{"formula": "β-silicon nitride", "case": "Au_{Si} center, charge -2, spin 1/2, about C1 symmetry, nucleus: N with 2 Si at 1.65 Å and 1 Au at 2.06 Å, 2.06 Å from the atom with the most spin", "xc": "r2SCAN on HSE06 geometries", "C_Q(¹⁴N) [MHz]": -1.20, "∫(ρ↑ − ρ↓) dV over the atom's Voronoi cell [electrons]": 0.067}
{"formula": "diamond cubic Si", "sg": "Fd-3m", "case": "Sb on Si's site next to interstitial N, charge +1, spin 1/2, about Cs symmetry, nucleus: N with 3 Si at 1.73 to 1.77 Å, part of the defect, 1.73 Å from the atom with the most spin", "xc": "PBEsol on HSE06 geometries", "remark": "sensitive to the k-mesh", "C_Q(¹⁴N) [MHz]": -2.27, "∫(ρ↑ − ρ↓) dV over the atom's Voronoi cell [electrons]": 0.013}
{"formula": "disilicon dinitride oxide", "sg": "Cmc21", "case": "Zn_{Si} center, charge -1, spin 1/2, about C1 symmetry, nucleus: N with 2 Si at 1.73 Å and 1 Zn at 2.03 Å, with the most spin", "xc": "r2SCAN on HSE06 geometries", "C_Q(¹⁴N) [MHz]": 4.37, "∫(ρ↑ − ρ↓) dV over the atom's Voronoi cell [electrons]": 0.709}
{"formula": "wurtzite gallium nitride", "sg": "P63mc", "case": "Co_{Ga} center, charge -1, spin 3/2, about C3v symmetry, nucleus: N with 4 Ga at 1.93 to 1.96 Å, 4.92 Å from the atom with the most spin, mean of 6 alike", "xc": "r2SCAN on HSE06 geometries", "C_Q(¹⁴N) [MHz]": -0.19, "∫(ρ↑ − ρ↓) dV over the atom's Voronoi cell [electrons]": 0.005}
{"formula": "4H-silicon carbide", "sg": "P63mc", "case": "(V_{C}–N_{C}) defect complex, 4H polytype, charge 0, spin 1/2, on the hexagonal site of C and the quasi-cubic site of C, about Cs symmetry, nucleus: N with 3 Si at 1.79 to 1.80 Å, part of the defect, 3.62 Å from the atom with the most spin", "xc": "r2SCAN on HSE06 geometries", "C_Q(¹⁴N) [MHz]": -1.82, "∫(ρ↑ − ρ↓) dV over the atom's Voronoi cell [electrons]": -0.005}
{"formula": "2H-aluminum nitride", "case": "Mg_{Al} center, charge 0, spin 1/2, about C3v symmetry, nucleus: N with 3 Al at 1.84 to 1.88 Å and 1 Mg at 1.99 Å, 3.33 Å from the atom with the most spin, mean of 3 alike", "xc": "DD-PBE0 on HSE06 geometries", "remark": "the sign means little, as η is near 1", "C_Q(¹⁴N) [MHz]": -0.54}
{"formula": "h-boron nitride", "case": "V_{N} center, at the measured lattice, charge 0, spin 1/2, about Cs symmetry, nucleus: N with 3 B at 1.44 to 1.45 Å, 3.94 Å from the atom with the most spin, mean of 2 alike", "xc": "r2SCAN on HSE06 geometries", "C_Q(¹⁴N) [MHz]": -0.02, "∫(ρ↑ − ρ↓) dV over the atom's Voronoi cell [electrons]": 0.005}
{"formula": "hexagonal lanthanum oxide", "sg": "P-3m1", "case": "N_{O} center, charge 0, spin 1/2, on the O site with 6 La at a mean 2.73 Å, about D3d symmetry, nucleus: N with 6 La at 2.76 to 2.77 Å and 6 O at 3.14 to 3.15 Å, part of the defect and with the most spin", "xc": "r2SCAN on HSE06 geometries", "C_Q(¹⁴N) [MHz]": 6.19, "∫(ρ↑ − ρ↓) dV over the atom's Voronoi cell [electrons]": 0.886}